First-principles data

Q: What does LAK give for D019 SnFe3 in P6_3/mmc?
A: The DOS within ~0.4 eV of E_F is 0.491 states/eV per atom, the electron spin polarization in an energy window around E_F is -34.92 % and the highest spin moment of any atom is 2.849 Bohr magnetons.
Measurements on SnFe3 (P63/mmc) find an ordered moment of 2.27 μB (D0_19, for Fe, 77 K).

Q: What does SCAN give for a neutral Ni vacancy in NiSi2 in Fm-3m (24-atom cell)?
A: The DOS within ~0.4 eV of E_F is 0.258 states/eV per atom.

Task: estimate the DFT (PBEsol) result for Cr substituting for Fe in B2 CoFe in Pm-3m (1 in 16).
Answer: DOS within ~0.4 eV of E_F 0.780 states/eV per atom, electron spin polarization in an energy window around E_F -37.01 %, total magnetic moment per cell 70.84 Bohr magnetons and highest spin moment of any atom 2.754 Bohr magnetons

Task: estimate the DFT (PBE) result for a neutral N vacancy (site 1 of 3) in Zr3Ti2N5 in R-3m (40-atom cell).
Answer: DOS within ~0.4 eV of E_F 0.390 states/eV per atom

Task: estimate the DFT-LDA result for Ag substituting for Ni (next to 4 Co, 4 Ni and 4 Pd) in Co2PdNi2 in I4mm (1 in 10).
Answer: DOS within ~0.4 eV of E_F 1.213 states/eV per atom, electron spin polarization in an energy window around E_F -64.41 %, total magnetic moment per cell 23.73 Bohr magnetons and highest spin moment of any atom 1.714 Bohr magnetons

Task: estimate the r2SCAN meta-GGA result for ordered Hf0.75Ti0.25C in P-1.
Answer: DOS within ~0.4 eV of E_F 0.130 states/eV per atom

Q: What does DFT (PBEsol) give for Al5Ni4Co in Cmmm?
A: The DOS within ~0.4 eV of E_F is 0.494 states/eV per atom, the electron spin polarization in an energy window around E_F is 0.32 % and the highest spin moment of any atom is 0.236 Bohr magnetons.

Task: estimate the DFT (PBE) result for a Si dopant on an As site (site 1 of 3) in ordered MoP0.5As1.5 in Cm (16.7% Si).
Answer: DOS within ~0.4 eV of E_F 0.334 states/eV per atom